DFT results

r²SCAN+rVV10 predicts that the Hacac(enol)/clean GaAs(110) adsorption system (0.74 intact molecules per nm²) has a net atoms-in-molecules (Bader) charge on the adsorbate of 0.01 e and a VL shift upon adsorption of -1.16 eV.
HSE06-D3(BJ)//r²SCAN+rVV10 gives a neutral C atom on N's site in pristine (11-20) facet of AlN (periodic cell with a 1.07 nm² cross section) (remark: r2SCAN+rVV10 missed its lab check) a segregation energy from the fifth atomic layer to the top atomic layer (negative if favourable) of -1.13 eV, a segregation energy from the fifth atomic layer to the second atomic layer (negative if favourable) of -0.22 eV, a segregation energy from the fifth atomic layer to the third atomic layer (negative if favourable) of -0.22 eV and a segregation energy from the fifth atomic layer to the fourth atomic layer (negative if favourable) of -0.01 eV.
HSE06 + Boltzmann transport with a constant mean free path gives Ni2 Sn1 Zr2 [P4₂/mnm, tetragonal] (cell and coordinates from the r²SCAN meta-GGA) (remark: not checked against measurements) a transverse orbital magnetoresistance ratio averaged over three axes for field times mean free path of 100 T nm of 3.8 %, a transverse orbital magnetoresistance ratio averaged over three axes for field times mean free path of 1000 T nm of 93 %, a longitudinal orbital magnetoresistance Δρ/ρ at Bℓ = 100 T nm, averaged over three axes of 1.3 % and a longitudinal orbital magnetoresistance Δρ/ρ at Bℓ = 1000 T nm, averaged over three axes of 20 %.
r2SCAN predicts that an N vacancy in the near-interface region of Si₃N₄ on polar-face GaN (a-Si₃N₄/GaN(0001) Ga-face, interface 1, 3.4 Å into the a-Si₃N₄, site bonded to 3 Si) (remark: one site in one model; the same calculation in HSE06 missed its lab check) has a U_eff = E(q+1) + E(q−1) − 2E(q) at q = 0 of 0.53 eV.